First-principles data

* amorphous mixed oxide of indium, gallium and zinc in the atomic proportions 1:3:2, Ga atom (neighbours O at 1.88, 1.88, 1.95 and 2.02 Å; H at 1.71 Å; nearest metal In at 3.01 Å; 1.71 Å from the defect) at an O vacancy holding one H (charge +1; as H on metal; the missing O was bonded to 1 In and 2 Ga; nearest metals Ga at 1.8 Å, In at 2.1 Å, Ga at 2.8 Å, Ga at 3.2 Å and Ga at 3.2 Å): HSE06 ΔSCF on r2SCAN geometries (remark: not checked against measurements; a learned potential made the glass; without the cell's charged background, about 0.2 eV higher per unit of positive charge) ΔEB(Ga 2p) with respect to the pristine-film Ga average 0.05 eV
* gaseous (CF3)2CHOH, name: hexafluoroisopropanol: ωB97M-V//ωB97X-D3(BJ) C 2p character of the added electron's orbital after structural rearrangement of the anion 58 %, F 2p character of the added electron's orbital after structural rearrangement of the anion 20 %, C 2s character of the added electron's orbital after structural rearrangement of the anion 10 %, H 1s character of the added electron's orbital after structural rearrangement of the anion 5 %, fraction of the rearranged anion's excess-electron orbital lying outside the occupied free-atom shells 5 %, r_rms of the excess-electron orbital (rearranged anion) 1.3 Å
* amorphous mixed oxide of indium, gallium and zinc in the atomic proportions 1:1:2, Ga atom (bonded to 4 O at 1.82 to 1.84 Å), pristine, quenched model 4: HSE06 on r2SCAN geometries (remark: such values missed their lab check; a learned potential made the glass; the sign means little, as η is near 1) ⁷¹Ga quadrupolar coupling constant C_Q 7.0 MHz
* gaseous Mo(CNMe), name: (methyl isocyanide)molybdenum: CCSD(T)//ωB97X-D3(BJ) (remark: not checked against measurements; a ground state's spin is unsure) adiabatic ionization energy (AIE) 5.31 eV, vertical electron affinity 0.89 eV, electron affinity E(optimized neutral) − E(optimized anion) 0.97 eV
* α-quartz SiO2, defect pair of tin at the silicon position and a hydrogen interstitial defect, charge 0, spin 1/2, about C1 symmetry, nucleus: O with 1 Si at 1.61 Å and 1 Sn at 1.95 Å, 1.95 Å from the atom with the most spin: DFT-HSE06 ¹⁷O isotropic hyperfine coupling constant -61.4 MHz, electron–nuclear dipolar coupling constant T for ¹⁷O (A∥ = A_iso + 2T) -20.7 MHz, ¹⁷O CQ -4.52 MHz, electric field gradient asymmetry parameter 0.89, Voronoi atomic spin population ρ 0.120 electrons, integrated s spin density inside the atomic PAW sphere 0.008 electrons
* an adatom of Sc on free-standing monolayer 2H-WSe2: rev-vdW-DF2 (remark: the same atoms are lower as another defect; not checked against measurements) q = 0 formation energy w.r.t. hcp Sc 2.59 eV
* gas-phase dissociation SnCl2(NEt2)⁻ → SnCl2 + NEt2⁻: ωB97M-V//ωB97X-D3(BJ) (remark: not checked against measurements) fragmentation energy at 0 K 3.45 eV
* amorphous mixed oxide of indium, gallium and zinc in the atomic proportions 2:1:2, Zn atom (bonded to 4 O; 2.91 Å from the defect) at interstitial H (charge -1; as a hydroxyl; nearest metals Ga at 2.4 Å, Zn at 2.4 Å, Zn at 2.6 Å, Zn at 2.7 Å and Zn at 2.9 Å): DFT-r2SCAN (remark: such values missed their lab check; a learned potential made the glass; metals trap two of the electrons, and in HSE06 such forms are almost never as stable as charge +1; includes a lasting rearrangement of the glass) zinc-67 quadrupolar coupling C_Q -19.4 MHz, quadrupolar asymmetry parameter ηQ 0.52
* Pt, vacancy-assisted diffusion of substitutional magnesium on platinum sites, path: the lowest for long-range travel: RPBE migration energy barrier 1.10 eV
* NH2/NH-terminated amorphous Si3N4 (4.3 NH2/nm², 4.3 NH/nm²), reaction RuO4 → RuO4* (in which the surface's Si-N bond parts) at a full inhibitor layer of trichloro(propyl)silane (bound by Si(nPr)Cl3 + H* → SiC3H7Cl2* + HCl; 2.6 per nm²), surface cell area 1.16 nm²: r2SCAN+rVV10 (remark: not checked against measurements; from a constrained structure, not a true saddle; its edge-sharing tetrahedra may be unusually reactive; its electronic state is in doubt; one patch of a glass that a learned potential made; the slab has a lower form) transition-state energy relative to the separated reactants 3.54 eV, transition-state energy relative to the adsorbed state 4.00 eV, inhibitor-induced shift in transition-state energy (inhibited minus uninhibited surface, each at its best site) 3.14 eV
* additional O atom in a-MoN, single cell, lowest-energy site, Mo neighbors at 2.07, 2.07, 2.15 and 2.22 Å: DFT-r2SCAN (remark: a learned potential made the glass) ω_min of the three O vibrational modes in the frozen-host approximation 389 cm-1, intermediate of the three vibrational eigenfrequencies of the O atom in a static host 489 cm-1, O vibrational frequency (frozen host, highest of three modes) 513 cm-1
* V2AlC MAX phase: PBEsol + Boltzmann transport (remark: the same calculation in r2SCAN missed its lab check) electron mean free path in the a direction at 295 K, as the ρλ product over the electron-phonon resistivity 7.70 nm, λc at 295 K, electron mean free path from (ρλ)_c/ρph,c 6.27 nm, current-weighted average electronic mean free path in the a direction at 295 K 8.81 nm, current-weighted average electronic mean free path in the c direction at 295 K 7.08 nm
* a-Al2O3 (7.2 F/nm²), surface Al atom (bonded to F and 3 O, and to C of the adsorbate; 1.4 Å below the adsorbate-free surface's top heavy atom) beside intact adsorbed AlMe3, 0.90 nm⁻² coverage: PBEsol ΔSCF on r2SCAN+rVV10 geometries (remark: its lab check passed, but had no case like this; one small patch, and a learned potential made the glass; the surface is metastable, as it has a lower form; partly dissociated, with a bond stretched by over 18%; its calibration, in a metal, may not carry over; at best metastable, as a reacted form is lower; a bond of the surface opens) Al 2p3/2 BE (vs. E_vac of the adsorbate-free surface, one-point calibration to experiment) 80.83 eV
* polar orthorhombic (Pca21) ZrO2 with La on 12.5% of the cation sites and compensating vacancies on 3.12% of the O sites, (001) film at 0% biaxial strain, one quasi-random Zr28La4O62 cell, single domain, axis 1 the long one and 3 along the polarization as counted from fluorite: r2SCAN+rVV10 (remark: not checked against measurements; the polar phase is strongly distorted) piezoelectric constant e33 -0.36 C/m2, piezoelectric constant e31 -0.15 C/m2, piezoelectric constant e32 -0.70 C/m2, piezoelectric constant e15 0.17 C/m2, piezoelectric constant e24 0.76 C/m2
* P21/c-phase HfO2 with 3.12% of cation sites La, 3.12% of cation sites Al and 1.56% of O sites vacant to compensate charge, 0 GPa, Hf30LaAlO63 quasirandom supercell, single configuration: r2SCAN+rVV10 effective coordination number of O 3.4, average bond length of O 2.120 Å
* otherwise H-terminated Si(001)-(2×1), reaction CH3* + H* → CH4(g) (recombinative desorption) at the two atoms of one dimer (Si-CH3 and Si-H), 2.36 nm² supercell: r2SCAN+rVV10 (remark: this method missed its lab check on barriers) activation energy 2.91 eV, reverse barrier from the adsorbed products 1.07 eV